Q: What does r²SCAN+rVV10 give for Bi<sub>5</sub>Pd<sub>3</sub>Sr<sub>2</sub> (space group Cmc2<sub>1</sub>)?
A: The 4d orbital population per Pd atom (occupied states) is 9.4, the centroid of the occupied Pd 4d PDOS (E<sub>F</sub> = 0) is -3.13 eV, the 6s orbital population per Bi atom (occupied states) is 1.8, the centroid of the occupied Bi 6s PDOS (E<sub>F</sub> = 0) is -11.14 eV, the 6p orbital population per Bi atom (occupied states) is 3.5 and the centroid of the occupied Bi 6p PDOS (E<sub>F</sub> = 0) is -3.06 eV.

Task: estimate the r²SCAN+U result for PuBa<sub>2</sub>K<sub>3</sub>O<sub>6</sub> (space group C2/m).
Answer: 3p orbital population per K atom (occupied states) 5.9, DOS-weighted average of E − E<sub>VBM</sub> over occupied K 3p states -13.24 eV, 5p orbital population per Ba atom (occupied states) 5.9, DOS-weighted average of E − E<sub>VBM</sub> over occupied Ba 5p states -11.22 eV, 6d orbital population per Pu atom (occupied states) 1.6 and DOS-weighted average of E − E<sub>VBM</sub> over occupied Pu 6d states -2.57 eV

Task: estimate the DFT-r2SCAN result for Ir<sub>3</sub>Hf<sub>5</sub>Y<sub>2</sub> (space group Cmc2<sub>1</sub>).
Answer: 4d orbital population per Y atom (occupied states) 2.1, centroid of the occupied Y 4d PDOS (E<sub>F</sub> = 0) -2.03 eV, 5d orbital population per Hf atom (occupied states) 3.0, centroid of the occupied Hf 5d PDOS (E<sub>F</sub> = 0) -2.24 eV, 5d orbital population per Ir atom (occupied states) 7.9 and centroid of the occupied Ir 5d PDOS (E<sub>F</sub> = 0) -3.30 eV

Q: What does DFT-r2SCAN give for Zn<sub>3</sub>RuCa<sub>2</sub> (space group R-3m)?
A: The 4d orbital population per Ru atom (occupied states) is 8.1, the centroid of the occupied Ru 4d PDOS (E<sub>F</sub> = 0) is -1.64 eV, the 3d orbital population per Zn atom (occupied states) is 10 and the centroid of the occupied Zn 3d PDOS (E<sub>F</sub> = 0) is -7.37 eV.

Q: What does r²SCAN+U give for VPu<sub>3</sub>Rb<sub>2</sub>O<sub>12</sub> (space group C2/m)?
A: The 4p orbital population per Rb atom (occupied states) is 6.0, the DOS-weighted average of E − E<sub>VBM</sub> over occupied Rb 4p states is -9.97 eV, the 6d orbital population per Pu atom (occupied states) is 1.5, the DOS-weighted average of E − E<sub>VBM</sub> over occupied Pu 6d states is -3.80 eV, the 5f orbital population per Pu atom (occupied states) is 4.7 and the DOS-weighted average of E − E<sub>VBM</sub> over occupied Pu 5f states is -1.91 eV.

Q: What does DFT-r2SCAN give for NdCsP<sub>4</sub>O<sub>12</sub> (space group P2<sub>1</sub>)?
A: The 5p orbital population per Cs atom (occupied states) is 6.0, the DOS-weighted average of E − E<sub>VBM</sub> over occupied Cs 5p states is -5.56 eV, the 5d orbital population per Nd atom (occupied states) is 1.1, the DOS-weighted average of E − E<sub>VBM</sub> over occupied Nd 5d states is -3.48 eV, the 3p orbital population per P atom (occupied states) is 1.1 and the DOS-weighted average of E − E<sub>VBM</sub> over occupied P 3p states is -5.46 eV.

Q: What does DFT-r2SCAN give for BiAu<sub>3</sub> (space group Pmmn)?
A: The 5d orbital population per Au atom (occupied states) is 9.7, the centroid of the occupied Au 5d PDOS (E<sub>F</sub> = 0) is -4.43 eV, the 6s orbital population per Bi atom (occupied states) is 2.0, the centroid of the occupied Bi 6s PDOS (E<sub>F</sub> = 0) is -11.11 eV, the 6p orbital population per Bi atom (occupied states) is 3.2 and the centroid of the occupied Bi 6p PDOS (E<sub>F</sub> = 0) is -3.66 eV.

Q: What does DFT-r2SCAN give for Mn<sub>4</sub>CoCuS<sub>8</sub> (space group F-43m)?
A: The 3d orbital population per Cu atom (occupied states) is 9.6, the centroid of the occupied Cu 3d PDOS (E<sub>F</sub> = 0) is -2.73 eV, the 3d orbital population per Co atom (occupied states) is 7.5, the centroid of the occupied Co 3d PDOS (E<sub>F</sub> = 0) is -2.71 eV, the 3d orbital population per Mn atom (occupied states) is 5.2 and the centroid of the occupied Mn 3d PDOS (E<sub>F</sub> = 0) is -3.66 eV.